Computed values

one Zn adatom on the H-saturated 4H-SiC(0001) surface, a single H on each topmost Si atom by r2SCAN+rVV10 → nearest-neighbour distance to H at the preferred adsorption site 3.17 Å, z$_{ad}$ − z$_{top}$(clean) at the lowest-energy site 2.63 Å, net Bader charge at the lowest-energy adsorption site 0.02 e, magnitude of the adatom's Hirshfeld magnetic moment (spin only) at the lowest-energy site 0.00 μB